B3LYP-D4/C-PCM with no outer waters run on [Cu(CH2N5)(H2O)] (solvent: water), linear, singlet, ligand bound by 1 ring N; ligand, in any protonation state: 5-aminotetrazolate finished: highest harmonic wavenumber = 3799 cm-1
B3LYP-D4/C-PCM with no outer waters run on [Ge(C6H4O2)2(H2O)2] (solvent: water), octahedral, singlet, ligand bound by 4 phenolic O; ligand, in any protonation state: catecholate finished: highest harmonic wavenumber = 3785 cm-1
B3LYP-D4/C-PCM with no outer waters run on aqueous [Ge(C3H4O3)(OH)2(H2O)], trigonal bipyramidal, singlet, ligand bound by 1 alcohol O and 1 carboxyl O; ligand, in any protonation state: L-lactate finished: highest harmonic wavenumber = 3785 cm-1
B3LYP-D4/C-PCM with no outer waters run on [Ni(C2H2O2S)(H2O)4] (solvent: water), octahedral, triplet, ligand bound by 1 carboxyl O and 1 thiol S; ligand, in any protonation state: thioglycolate finished: highest harmonic wavenumber = 3831 cm-1